Simulation summary

Crystal	Space group	Theory	Volume [Å³/atom]
tetragonal InTa3	No. 123	DFT-PBEsol	18.4
tetragonal MgNbPd6	No. 123	SG4	14.9